GGA-PBEsol run on stannite CuZn2InS4 in I-42m finished: lowest optical phonon at the zone centre (negative if imaginary) = 81.21 cm⁻¹
CHGNet 0.3.0 (machine-learned potential) run on Fe7Al2 in P-3m1 finished: lowest optical phonon at the zone centre (negative if imaginary) = 66.52 cm⁻¹